According to r2SCAN, a Zn atom (bonded to 5 O; to 4 O without the defect; 2.73 Å from the defect) at an O vacancy (charge +2; the missing O was bonded to 1 In and 3 Zn; nearest metals Zn at 2.3 Å, In at 2.3 Å, Zn at 2.6 Å, Zn at 2.7 Å and Zn at 2.7 Å) in amorphous indium-zinc oxide (1:3 In:Zn) (remark: not checked against measurements; a learned potential made the glass; without the cell's charged background, about 0.2 eV higher per unit of positive charge; with the core hole its sign may differ) has an initial-state chemical shift of the Zn 1s binding energy from its mean in the defect-free film of 0.19 eV and a defect-induced initial-state shift in the Zn 1s binding energy of the same atom of 0.43 eV.

According to r2SCAN, a Zn atom (with a share of the trapped electrons; neighbours O at 1.94, 1.98 and 1.99 Å; nearest metal In at 2.72 Å; 2.77 Å from the defect) at interstitial H (charge -1; as a hydroxyl; nearest metals Zn at 2.4 Å, Zn at 2.4 Å, Zn at 2.6 Å, Zn at 2.8 Å and In at 2.9 Å) in amorphous In-Zn oxide (In:Zn = 1:5) (remark: not checked against measurements; a learned potential made the glass; it may ionize in a larger cell; metals trap two of the electrons, and in HSE06 such forms are almost never as stable as charge +1; without the cell's charged background, about 0.2 eV higher per unit of positive charge; with the core hole its sign may differ) has an initial-state chemical shift of the Zn 1s binding energy from its mean in the defect-free film of 0.56 eV and a defect-induced initial-state shift in the Zn 1s binding energy of the same atom of 0.99 eV.

According to r2SCAN, a Zn atom (bonded to 4 O; 3.18 Å from the defect) at interstitial H (charge -1; as H on metal; nearest metals Zn at 1.6 Å, In at 1.8 Å, Zn at 2.4 Å, Zn at 2.9 Å and Zn at 3.1 Å) in amorphous indium-zinc oxide (1:2 In:Zn) (remark: not checked against measurements; a learned potential made the glass; usually not the lowest form at this charge; without the cell's charged background, about 0.2 eV higher per unit of positive charge; with the core hole its sign may differ) has an initial-state chemical shift of the Zn 1s binding energy from its mean in the defect-free film of 0.33 eV and a defect-induced initial-state shift in the Zn 1s binding energy of the same atom of -0.01 eV.

According to r2SCAN, a Zn atom (bonded to 4 O; to 5 O without the defect; 3.15 Å from the defect) at an O vacancy (charge +2; the missing O was bonded to 2 Ga and 1 Zn; nearest metals Ga at 1.8 Å, Zn at 1.9 Å, Ga at 2.7 Å, In at 3.1 Å and Zn at 3.1 Å) in amorphous 1:3:6 indium-gallium-zinc oxide (remark: not checked against measurements; a learned potential made the glass; without the cell's charged background, about 0.2 eV higher per unit of positive charge; with the core hole its sign may differ) has an initial-state chemical shift of the Zn 1s binding energy from its mean in the defect-free film of -0.32 eV and a defect-induced initial-state shift in the Zn 1s binding energy of the same atom of -0.43 eV.

At the r2SCAN level, a Zn atom (neighbours O at 2.08, 2.08, 2.09, 2.09, 2.13 and 2.47 Å; nearest metal In at 2.99 Å) in amorphous 3:2:1 indium-gallium-zinc oxide (melt-quench model no. 5, without defects) (remark: not checked against measurements; a learned potential made the glass) shows an initial-state chemical shift of the Zn 1s binding energy from its mean in the defect-free film of -0.06 eV.

According to r2SCAN, a Zn atom (bonded to 4 O; 3.91 Å from the defect) at an O vacancy (charge 0; the missing O was bonded to 4 Zn; nearest metals Zn at 1.6 Å, Zn at 1.7 Å, Zn at 1.8 Å, Zn at 1.8 Å and Ga at 3.5 Å) in amorphous In-Ga-Zn oxide (In:Ga:Zn = 1:1:4) (remark: not checked against measurements; a learned potential made the glass; with the core hole its sign may differ) has an initial-state chemical shift of the Zn 1s binding energy from its mean in the defect-free film of 0.19 eV and a defect-induced initial-state shift in the Zn 1s binding energy of the same atom of -0.04 eV.

At the r2SCAN level, a Zn atom (bonded to 4 O; 3.47 Å from the defect) at interstitial H (charge -1; as a hydroxyl; nearest metals Zn at 2.5 Å, Ga at 2.7 Å, Zn at 2.7 Å, In at 2.9 Å and In at 2.9 Å) in amorphous 2:1:3 indium-gallium-zinc oxide (remark: not checked against measurements; a learned potential made the glass; it may ionize in a larger cell; metals trap two of the electrons, and in HSE06 such forms are almost never as stable as charge +1; includes a lasting rearrangement of the glass; without the cell's charged background, about 0.2 eV higher per unit of positive charge; with the core hole its sign may differ) shows an initial-state chemical shift of the Zn 1s binding energy from its mean in the defect-free film of -0.15 eV and a defect-induced initial-state shift in the Zn 1s binding energy of the same atom of -0.04 eV.

According to r2SCAN, a Zn atom (bonded to 4 O; 3.68 Å from the defect) at an O vacancy (charge +2; the missing O was bonded to 2 Ga and 2 Zn; nearest metals Ga at 1.7 Å, Zn at 2.1 Å, Ga at 2.5 Å, Zn at 2.7 Å and Ga at 3.1 Å) in InGaZnO₄ (amorphous, low density, 4.75 g/cm³) (remark: not checked against measurements; a learned potential made the glass; includes a lasting rearrangement of the glass; without the cell's charged background, about 0.2 eV higher per unit of positive charge; with the core hole its sign may differ) has an initial-state chemical shift of the Zn 1s binding energy from its mean in the defect-free film of 0.56 eV and a defect-induced initial-state shift in the Zn 1s binding energy of the same atom of 0.60 eV.

According to r2SCAN, a Zn atom (bonded to 4 O; 3.58 Å from the defect) at interstitial H (charge -1; as a hydroxyl; nearest metals Zn at 2.6 Å, Ga at 2.6 Å, Zn at 2.7 Å, Zn at 2.8 Å and Ga at 2.9 Å) in amorphous Ga-Zn oxide (Ga:Zn = 1:1) (remark: not checked against measurements; a learned potential made the glass; metals trap two of the electrons; without the cell's charged background, about 0.2 eV higher per unit of positive charge; with the core hole its sign may differ) has an initial-state chemical shift of the Zn 1s binding energy from its mean in the defect-free film of 0.05 eV and a defect-induced initial-state shift in the Zn 1s binding energy of the same atom of -0.04 eV.

According to r2SCAN, a Zn atom (bonded to 5 O; 3.15 Å from the defect) at interstitial H (charge +1; as a hydroxyl; nearest metals Zn at 2.5 Å, Ga at 2.5 Å, Zn at 2.6 Å, Zn at 2.9 Å and Zn at 3.1 Å) in amorphous gallium-zinc oxide (1:2 Ga:Zn) (remark: not checked against measurements; a learned potential made the glass; without the cell's charged background, about 0.2 eV higher per unit of positive charge; with the core hole its sign may differ) has an initial-state chemical shift of the Zn 1s binding energy from its mean in the defect-free film of 0.27 eV and a defect-induced initial-state shift in the Zn 1s binding energy of the same atom of 0.08 eV.

At the r2SCAN level, a Zn atom (bonded to 4 O; 3.26 Å from the defect) at an O vacancy holding one H (charge -1; as H on metal; the missing O was bonded to 1 Ga and 3 Zn; nearest metals Ga at 1.7 Å, Zn at 1.8 Å, Zn at 2.3 Å, Zn at 2.6 Å and Zn at 3.1 Å) in amorphous gallium-zinc oxide (1:5 Ga:Zn) (remark: not checked against measurements; a learned potential made the glass; it may ionize in a larger cell; metals trap two of the electrons, and in HSE06 such forms are almost never as stable as charge +1; without the cell's charged background, about 0.2 eV higher per unit of positive charge; with the core hole its sign may differ) shows an initial-state chemical shift of the Zn 1s binding energy from its mean in the defect-free film of -0.11 eV and a defect-induced initial-state shift in the Zn 1s binding energy of the same atom of -0.08 eV.

At the r2SCAN level, a Zn atom (bonded to 4 O; 3.24 Å from the defect) at interstitial H (charge -1; as a hydroxyl; nearest metals Ga at 2.5 Å, Zn at 2.5 Å, Ga at 2.5 Å, Ga at 2.7 Å and Ga at 2.8 Å) in amorphous Ga-Zn oxide (Ga:Zn = 2:1) (remark: not checked against measurements; a learned potential made the glass; metals trap two of the electrons; without the cell's charged background, about 0.2 eV higher per unit of positive charge; with the core hole its sign may differ) shows an initial-state chemical shift of the Zn 1s binding energy from its mean in the defect-free film of -0.54 eV and a defect-induced initial-state shift in the Zn 1s binding energy of the same atom of 0.08 eV.